{"formula": "single Na adatom on clean TiN(100)", "xc": "RPBE", "remark": "the same calculation in r2SCAN+rVV10 missed its lab check on metal adatoms; the program warned about an electronic state", "adsorption energy relative to the free atom (negative = bound) [eV]": -0.436}
{"formula": "Mg/Al(100) (single adatom)", "xc": "RPBE", "remark": "the same calculation in r2SCAN+rVV10 missed its lab check on metal adatoms", "adsorption energy relative to the free atom (negative = bound) [eV]": -1.095}
{"formula": "Pb/NiSi(010) (single adatom, clean surface, Pnma setting with b shortest)", "xc": "RPBE", "remark": "the same calculation in r2SCAN+rVV10 missed its lab check on metal adatoms; the thin slab distorts; the surface is metastable, as it has a lower form", "adsorption energy relative to the free atom (negative = bound) [eV]": -3.307}
{"formula": "Zn/Rh(110) (single adatom)", "xc": "PBEsol", "remark": "the same calculation in r2SCAN+rVV10 missed its lab check on metal adatoms", "adsorption energy relative to the free atom (negative = bound) [eV]": -2.668}
{"formula": "C/Ir(100) (single adatom)", "xc": "RPBE", "remark": "not checked against measurements", "adsorption energy relative to the free atom (negative = bound) [eV]": -7.454}
{"formula": "a single Cu adatom on Ag(100)", "xc": "RPBE", "remark": "the same calculation in r2SCAN+rVV10 missed its lab check on metal adatoms", "adsorption energy relative to the free atom (negative = bound) [eV]": -2.191}
{"formula": "lone Mn adatom on biaxially stretched single-layer WSe2 (3% tensile strain)", "xc": "r2SCAN+rVV10", "remark": "this method missed its lab check on metal adatoms; may depend on the cell and k-mesh", "adsorption energy relative to the free atom (negative = bound) [eV]": -0.761}
{"formula": "a single Ag adatom on Ta(110) under 1.5% of biaxial tension", "xc": "r2SCAN+rVV10", "remark": "this method missed its lab check on metal adatoms", "adsorption energy relative to the free atom (negative = bound) [eV]": -3.451}
{"formula": "a single Zr adatom on Re(0001)", "xc": "PBEsol", "remark": "the same calculation in r2SCAN+rVV10 missed its lab check on metal adatoms", "adsorption energy relative to the free atom (negative = bound) [eV]": -7.145}
{"formula": "a single Al adatom on graphene under 1.5% of biaxial tension", "xc": "PBEsol", "remark": "the same calculation in r2SCAN+rVV10 missed its lab check on metal adatoms", "adsorption energy relative to the free atom (negative = bound) [eV]": -1.390}
{"formula": "lone Ag adatom on an octahedrally coordinated (1T) PtS2 monolayer", "xc": "PBEsol", "remark": "the same calculation in r2SCAN+rVV10 missed its lab check on metal adatoms", "adsorption energy relative to the free atom (negative = bound) [eV]": -1.373}
{"formula": "single Ga_ad on clean W2N(001) (β-Mo2N type, tetragonal)", "xc": "r2SCAN+rVV10", "remark": "this method missed its lab check on metal adatoms; the slab's magnetism may be an artefact; the surface is metastable, as it has a lower form", "adsorption energy relative to the free atom (negative = bound) [eV]": -4.134}
{"formula": "single V adatom on a WS2 monolayer", "xc": "rev-vdW-DF2", "remark": "the same calculation in r2SCAN+rVV10 missed its lab check on metal adatoms; a closer site of lower spin may have been missed", "adsorption energy relative to the free atom (negative = bound) [eV]": -2.202}
{"formula": "lone Ag adatom on bare anatase TiO2(101)", "xc": "rev-vdW-DF2", "remark": "the same calculation in r2SCAN+rVV10 missed its lab check on metal adatoms", "adsorption energy relative to the free atom (negative = bound) [eV]": -0.966}
{"formula": "single Pd adatom on a MoTe2 monolayer", "xc": "r2SCAN+rVV10", "remark": "this method missed its lab check on metal adatoms", "adsorption energy relative to the free atom (negative = bound) [eV]": -2.867}
{"formula": "H/W(100) (single adatom)", "xc": "PBEsol", "remark": "not checked against measurements", "adsorption energy relative to the free atom (negative = bound) [eV]": -3.314}